Computed values

[HSE06@PBE] AlBNP (space group P3m1), -1% uniaxial strain along [11-20]: calculated band gap Eg = 1.92 eV
[DFT-PBEsol] anti-CdI2-type dititanium oxide (space group #164): calculated band gap Eg = 0.00 eV
[DFT-PBE] calcite-type zinc carbonate, at 5 GPa: calculated band gap Eg = 3.73 eV
[DFT-PBEsol] Ga3Pt2 (space group #164), +1.5% biaxial strain in the (0001) plane: calculated band gap Eg = 0.00 eV
[PBE+D3(BJ)] rock-salt barium sulfide, +0.8% biaxial strain in the (001) plane: calculated band gap Eg = 2.32 eV [observed: unstrained BaS (rock salt, Fm-3m): band gap = 3.78 eV (indirect)]
[WC] monoclinic sodium azide: calculated band gap Eg = 4.00 eV
[HSE06@PBE] Al2InP2N (space group #119): calculated band gap Eg = 1.17 eV
[GW (G0W0@PBEsol)] layered lithium niobite: calculated band gap Eg = 2.47 eV